Computed values

tetragonal TiNb$_3$Ir$_4$ (P4/mmm) | r²SCAN | optical absorption per unit volume of a small spherical particle in water between 400 and 700 nm: 7.8 μm²/μm³ | optical absorption per unit volume of a small spherical particle in water between 700 and 1350 nm: 5.6 μm²/μm³